Calculated properties

[r2SCAN meta-GGA] V6Ta7 in R-3m: average volume of tantalum atoms by Bader partitioning = 18.5 Å^3, average volume of vanadium atoms by Bader partitioning = 13.0 Å^3
[r2SCAN meta-GGA] ScYCa in C2/m: magnetic moment = 0.00 μ_B/atom
[r2SCAN meta-GGA] V2MoCo9 in P4/mmm: vanadium site moment = -1.03 μB, molybdenum site moment = -0.34 μB
[r²SCAN+rVV10] Pu2NpRb3S6 in C2/m: atomic volume = 28.4 Å³/atom